First-principles data

## MgMnO3 (space group R-3)
r2SCAN+rVV10 results
crystallographic density D_x: 4.43 g/cm^3
formation energy ΔE_cp relative to the most competing phases: -11 meV per atom
cohesive energy (E_coh): 5.28 eV atom⁻¹

## orthorhombic Sc4 Y1 Zr1 (space group Amm2)
r²SCAN results
ΔE_f: 0.0 eV atom⁻¹

## trigonal Ni1 Ti1 (space group P3̄)
r²SCAN results
remark: the magnetic order is undecided
largest local moment: 0.34 μ_B
magnetization: 0.00 T
abs((N_↑ − N_↓)/(N_↑ + N_↓)) at E_F: 0.00 %
FM stabilisation energy against the most favourable competing order: -3 meV per magnetic atom

## trigonal Ca2 Ga2 O2 Se3 (space group P3̄m1)
HSE06 results
ΔE_f: -1.8 eV atom⁻¹

## hexagonal Ni1 Pr1 Sb1(112̄4) slab (space group P6₃/mmc), spin-paired calculation
r²SCAN results
WF: 3.4 eV

## orthorhombic CaTiO₃ (space group Pnma)
an optimally tuned hybrid results
calculated electronic band gap: 4.3 eV
measured: band gap 3.49 eV (perovskite, commercial sample)

## trigonal Mg1 S1 Se1 Zn1(112̄0) slab (space group P3m1)
RPBE results
ΔE_H (RPBE): 1.81 eV

## orthorhombic Cu2 Ge1 S2 Te1 (space group Imm2)
HSE06 results
calculated E_g (direct): 1.23 eV
calculated energy gap including spin-orbit interaction: 1.00 eV

## triclinic Fe5 O16 P4 (space group P1̄)
HSE06 results
calculated electronic band gap: 1.4 eV

## Heusler LiAg₂Sn(331) slab
r²SCAN results
surface energy γ: 0.7 J/m²

## tetragonal O6 Pb1 Sn1 Ti2 (space group P4mm)
G0W0@r2SCAN (with r2SCAN's spin-orbit coupling added) results
smallest direct bandgap in single-shot GW (G₀W₀) with spin–orbit effects: 3.36 eV
calculated G0W0+SOC direct–fundamental gap difference: 0.76 eV

## tetragonal Ag1 Al1 Hg2 Se4 (space group I4̄2m)
DD-r2SCANH with spin-orbit coupling results
calculated electronic band gap: 0.9 eV